Computed values

1. Ti₂ZnGa (space group No. 123): MS-B86bl energy of formation -0.40 eV per atom
2. MgAl₂S₄ (magnesium thioaluminate) (space group No. 111): r²SCAN+D3(BJ)-ATM energy of formation -1.44 eV per atom
3. MgCd3S2Se2 (space group R3m): r²SCAN+rVV10 energy of formation -0.94 eV per atom
4. ordered AlAs₀.₄Sb₀.₆ (space group No. 44): PET-OMat-S (machine-learned potential) energy of formation -0.26 eV per atom
5. ordered Ta₀.₅Nb₀.₅N (space group No. 26): OFR2 energy of formation -0.99 eV per atom
6. MgV2Rh3 (space group P4/mmm): optB88-vdW (remark: doubtful: it includes the strain energy of another functional's geometry) energy of formation -0.43 eV per atom
7. Ca2H2BrI (space group P4mm): PBEsol+D3(BJ) (remark: doubtful: it relaxed to a cell whose proportions differ from the given one's by over 8%) energy of formation -1.71 eV per atom
8. Cu₄Si (space group No. 229): r²SCAN energy of formation 0.25 eV per atom
9. ScAl4Sb4P (space group I-4): PBEsol energy of formation -0.21 eV per atom
10. NbVN (space group No. 129): HSE06 energy of formation -0.99 eV per atom
11. ordered CdCuAs₀.₇₅P₀.₂₅ (space group No. 107): HSE06 energy of formation -0.08 eV per atom
12. Cd4STe3 (space group Pmm2): PET-MAD-S 1.6 (machine-learned potential) energy of formation -0.62 eV per atom
13. Cu₅Ag (space group No. 216): LDA energy of formation 0.13 eV per atom
14. Ru₂PtAl₃ (space group No. 65): r²SCAN energy of formation -0.95 eV per atom
15. FeNi₂HgN (space group No. 123): r²SCAN energy of formation 0.00 eV per atom
16. In₃Ga₂As₄Bi (space group No. 160): r²SCAN energy of formation -0.27 eV per atom
17. BaLaSn2Ge2 (space group P-3m1): PET-OMat-S (machine-learned potential) energy of formation -0.58 eV per atom
18. In₃GaNAs₃ (space group No. 156): MS-B86bl energy of formation 0.00 eV per atom
19. MgZn₅CdS₇ (space group No. 8): MACE-MPA-0 (machine-learned potential) energy of formation -0.87 eV per atom
20. Sb2Ga2S5Se (space group C2): HSE06 energy of formation -0.41 eV per atom
21. Cu₂HgGeSSe₃ (space group No. 8): PET-MAD-S 1.6 (machine-learned potential) energy of formation -0.32 eV per atom
22. ScHfSnN (space group No. 186): HSE06 (remark: doubtful: it includes the strain energy of another functional's geometry) energy of formation -1.24 eV per atom
23. AgZnIn2 (space group Amm2): PBEsol energy of formation 0.01 eV per atom
24. BaZnOS (barium zinc oxysulfide) (space group No. 63): r²SCAN energy of formation -2.07 eV per atom